Compound & Space group & Case & Method & Remark & Result \\
\hline
Pd2SbTi & P4/mmm, #123 & - & LDA & - & V/N 16.0 Å^3/atom \\
NbTiZn6Zr4 & I4/mmm, #139 & - & r2SCAN+rVV10 & - & V/N 17.3 Å^3/atom \\
As2Bi5In7 & R3m, #160 & - & PBEsol & - & DOS near EF (about ±0.4 eV) 0.140 states/eV per atom \\
AsLa2O2SbZn2 & P4mm, #99 & +1.6% equibiaxial strain in (001) & GAM & - & V/N 21.9 Å^3/atom \\
ordered Sn1.5Si1.5Pb & Amm2, #38 & at a pressure of 3 GPa & r2SCAN & - & V/N 28.8 Å^3/atom \\
rock-salt zirconium mononitride & - & - & HSEsol & - & DOS near EF (about ±0.2 eV) 0.287 states/eV per atom; mean magnitude of the group velocity on the Fermi surface 11.78 10⁵ m/s \\
NaAg3TiS4 & P-43m & - & MVS & - & directionally averaged hole effective mass (harmonic mean) 0.763 m₀ \\
PdNiGe & P4/nmm & +1.5% biaxial strain in the (110) plane, other dimensions held & HSE12s & - & DOS near EF (about ±0.2 eV) 0.135 states/eV per atom; strain energy 7.675 meV/atom; mean biaxial stress (tension positive) 5.901 GPa \\
CHf2N2V & Imm2, #44 & - & r2SCAN & not the ground state; doubtful & DOS near EF (about ±0.2 eV) 0.486 states/eV per atom; Drude ħω_p (rms average over x, y and z) 4.589 eV; orientationally averaged ρλ figure of merit 10.62 10⁻¹⁶ Ω m² \\
AlIn3S2Si2 & C2, #5 & - & PBEsol & - & calculated electronic band gap 0.85 eV \\
BeS3Te2Zn4 & R3m, #160 & (10-10) plane strained biaxially by +2%, remaining dimensions unchanged & PBEsol & - & frequency of the lowest Γ-point optical mode (negative values denote imaginary frequencies) 35.19 1/cm \\
AlGa3N3Sb & Cm, #8 & - & r2SCAN & - & V/N 16.7 Å^3/atom \\
KORb & P4_2/mmc, #131 & - & evGW0@PBEsol & - & calculated smallest direct gap 3.102 eV \\
C4MoV3 & Pmm2, #25 & - & PBEsol & - & bulk modulus B0 227 GPa \\
PtPd5GeSi2 & Amm2 & - & MACE-MPA-0 (machine-learned potential) & - & V/N 14.9 Å^3/atom \\
O3Pt2S3Si2 & Cm, #8 & - & rVV10 & - & directionally averaged hole effective mass (harmonic mean) 1.004 m₀; Hill shear modulus 14.12 GPa; Young's modulus E in the Hill approximation 37.54 GPa; maximum zone-centre vibrational frequency of the computational cell 888.6 1/cm; Hill-averaged Poisson ratio 0.329 \\